DFT results

According to r2SCAN+rVV10, a gain peak (mostly the O-C stretch of CH3 bonded to O) in the infrared difference spectrum (after less before, reacting groups only, field normal to the surface, 20 cm-1 line width) of the step O-H* + Hf(MeCp)2Me(OMe) → O-Hf(MeCp)Me(OMe)* + MeCpH on SiO₂(101) (α-cristobalite, 4.9 single silanols/nm²) (1.6 nm² surface cell) (remark: such values missed their lab check in r2SCAN+rVV10; the product may have lower forms) has an ω_harm of 1135 cm^-1. According to rev-vdW-DF2, the band of the symmetric Ru-C stretch of CH bonded to two C and Ru (one mode per cell) at the reacting site after the step RuCp2 → C10H9Ru* + H* (RuCp2 dissociates at a C-H bond of a ring) on Ru(0001), with a quarter layer of O in hcp hollows (2×2) (1.0 nm² surface cell) (remark: such values missed their lab check in r2SCAN+rVV10; the product may have lower forms) has an ω_harm of 336 cm^-1. According to rev-vdW-DF2, the band of the symmetric N-C stretch of CH3 bonded to N (one mode per cell) at the reacting site after the step O-H* + SiMe2(NMe2)2 → O-SiMe2(NMe2)* + HNMe2 on hydroxylated m-HfO₂(-111) (2.3 terminal OH and 2.3 μ-OH per nm²) (1.3 nm² surface cell) (remark: such values missed their lab check in r2SCAN+rVV10; the product may have lower forms) has an ω_harm of 885 cm^-1. At the rev-vdW-DF2 level, the band of the bend of NH bonded to two Si (5 modes per cell) at the reacting site before the step N-H* + HfCl4 → N-HfCl3* + HCl on β-Si₃N₄(10-10) with surface densities of 4.5 nm⁻² for NH₂ and 4.5 nm⁻² for NH (1.3 nm² surface cell) (remark: such values missed their lab check in r2SCAN+rVV10) shows an intensity-weighted band center in the harmonic approximation of 1139 cm^-1. According to rev-vdW-DF2, the band of the B-H stretch of BH bonded to B and Si (one mode per cell) at the reacting site after the step Si-H* + B2H6 → Si-B2H5* + H2 on Si(100)-(2×1), with one H on each dimer atom (1.2 nm² cell) (remark: the product may have lower forms) has an ω_harm of 2550 cm^-1. At the RPBE at r2SCAN's lattice level, a defect pair of the Se vacancy and H at an interstitial site in sphalerite zinc selenide (charge -1, C2v symmetry, local vibrational mode: the highest of 3, an asymmetric Zn-H-Zn stretch) (remark: the cell may be too small; rough, as the stretch pulls hard on its neighbours) shows a harmonic vibrational frequency (64-site supercell, single k-point) of 1498 cm^-1. According to PBEsol at r2SCAN's lattice, a defect pair of a B-on-Si substitution and C on the Si site in 4H-silicon carbide (4H polytype, charge 0, C1 symmetry, local vibrational mode: the 2nd highest of 5 found about its light atoms, mostly of atoms other than the defect's C and B, in a phonon gap) (remark: its lab check passed, but had no case like this; further local modes may be missing) has a harmonic vibrational wavenumber of 701 cm^-1. According to HSE06 at r2SCAN's lattice, a defect pair of a P-on-N substitution and a P-on-N substitution in hexagonal gallium nitride (charge +2, Cs symmetry, local vibrational mode: the 2nd highest of 4, in a phonon gap) (remark: its lab check passed, but had no case like this) has a harmonic vibrational wavenumber of 448 cm^-1. According to DFT (PBEsol), the band of the symmetric C-H stretch of CH3 bonded to N (2 modes per cell) at the reacting site before the step O-H* + O-SiMe2(NMe2)* → (O)2SiMe2* + HNMe2 (earlier: SiMe2(NMe2)2 binds at O-H and loses NMe2 as HNMe2) on amorphous InGaZnO₄ with 6.9 OH/nm² (1.2 nm² surface cell) (remark: such values missed their lab check in r2SCAN+rVV10; one small patch, and a learned potential made the glass) has an intensity-weighted band center in the harmonic approximation of 2901 cm^-1. According to DFT (PBEsol), the band of the skeletal bend at CH bonded to two C and Co (mixed with the antisymmetric Co-C stretch of CH bonded to two C and Co; 2 modes per cell) at the reacting site after the step CoCp(CO)2 → Co(C5H5)(CO)* + CO* on bare Mo(110) (1.1 nm² cell) (remark: such values missed their lab check in r2SCAN+rVV10; the product may have lower forms) has an intensity-weighted band center in the harmonic approximation of 570 cm^-1. At the r2SCAN+rVV10 level, the band of the bend of OH bonded to two Al (mixed with the rock of CH3 bonded to Si; the lower in wavenumber of 2 such; 6 modes per cell) at the reacting site before the step O-SiMe3* + TiCl4 → O-TiCl3* + SiMe3Cl (earlier: SiMe3(NMe2) binds at O-H and loses NMe2 as HNMe2) on hydroxylated (0001) surface of α-Al₂O₃ at a bridging OH coverage of 15.3 nm⁻² (1.4 nm² surface cell) (remark: such values missed their lab check in r2SCAN+rVV10) shows an intensity-weighted band center in the harmonic approximation of 870 cm^-1 and a harmonic wavenumber after deuteration (H → D) of 684 cm^-1.